Calculated properties

Ti2N (P42/mnm, no. 136), Ga atom occupying a Ti lattice site by DFT-r2SCAN -> magnetic moment on the Ga atom 0 μ_B, Ω_rel 0.9 Å3, shortest gallium-nitrogen distance 2.12 Å
MoSi2 (I4/mmm, no. 139), Ga diffusing interstitially by DFT-r2SCAN -> Ga magnetic moment in the lowest-energy configuration 0 μ_B, ΔV_rel (ground state) 21.1 Å3, d_min(Ga-Si) in the lowest-energy configuration 2.48 Å, d_min(Ga-Mo) in the lowest-energy configuration 2.59 Å